Compound; Symmetry; Case; Functional; Quadrupole coupling constant e²qQ/h of ⁷⁵As [MHz]; Voronoi atomic spin population ρ [electrons]
zinc-blende GaAs; F-43m; Ga on As's site next to O on As's site, charge 0, spin 1/2, about C1 symmetry, nucleus: As with 4 Ga at 2.45 to 2.50 Å, 4.04 Å from the atom with the most spin; PBEsol on HSE06 geometries; 17.3; 0.059